- CaMgLaPt₂ (space group F222): r²SCAN cell volume per atom 23 Å³ per atom
- CdHg₂Zn₂S₅ (space group R3m): GGA-PBEsol cell volume per atom 23 Å³ per atom
- antiperovskite Ti₃TlC: LDA cell volume per atom 15 Å³ per atom
- Li8ZnCdN4 (space group P2/m): PET-OMat-S (machine-learned potential) cell volume per atom 11 Å³ per atom
- Ni₂AuSn₄ (space group R-3m): r²SCAN+rVV10 cell volume per atom 19 Å³ per atom
- Ga2GeS (space group I-42d): SOGGA11-X cell volume per atom 23 Å³ per atom
- SrCd₂PbTe₄ (space group P2/m): r²SCAN cell volume per atom 32 Å³ per atom
- Na₃BaSr₂AsSb₂ (space group Amm2): GGA-PBEsol cell volume per atom 31 Å³ per atom